## Li6CoMnN4 in No. 23, +0.75% equibiaxial strain in (001)
WC results
remark: doubtful
density of states within about 0.4 eV of the Fermi level: 0.412 states/eV per atom
energy relative to the unstrained cell: 1.002 meV/atom
mean in-plane stress, positive in tension: 2.349 GPa

## TiTaNiAl9 in Fmm2
PBE results
density of states within about 0.4 eV of the Fermi level: 0.492 states/eV per atom

## GaB12C2 in No. 166, -2.4% uniaxial deformation along [0001]
PBEsol results
remark: doubtful: the average over energy may be far from the value at the Fermi level itself, and can even change the other way
density of states within about 0.4 eV of the Fermi level: 0.124 states/eV per atom

## Ru3O in No. 163
PBE results
density of states within about 0.4 eV of the Fermi level: 0.780 states/eV per atom

## Ti3VO8 in No. 65
PBEsol results
remark: doubtful
density of states within about 0.4 eV of the Fermi level: 0.289 states/eV per atom
spin polarisation near the Fermi level: 83.76 %

## ScNbB2 in No. 26
MS2 results
density of states within about 0.4 eV of the Fermi level: 0.485 states/eV per atom

## Bi8Se3S in P3m1
MS2 results
density of states within about 0.4 eV of the Fermi level: 0.424 states/eV per atom

## ordered Ta0.5Nb0.5WS2Se2 in No. 187
LDA (VWN) results
density of states within about 0.4 eV of the Fermi level: 0.405 states/eV per atom

## Sn5Si9 in No. 160, +2.4% strain along the [11-20] axis, no transverse cell relaxation
PBE results
density of states within about 0.4 eV of the Fermi level: 0.069 states/eV per atom
energy relative to the unstrained cell: 5.188 meV/atom
uniaxial stress, positive in tension: 2.663 GPa

## WRu3O8 in Cmmm
PBE results
density of states within about 0.4 eV of the Fermi level: 0.505 states/eV per atom

## HfVTi2O8 in No. 65, -0.8% uniaxial deformation along [100]
vdW-DF-C09 results
remark: doubtful
density of states within about 0.4 eV of the Fermi level: 0.273 states/eV per atom
spin polarisation near the Fermi level: 91.15 %

## La11Ni4In9 in No. 65, +2.25% shear deformation between [001] and [010]
r2SCAN+SOC results
density of states within about 0.4 eV of the Fermi level: 0.642 states/eV per atom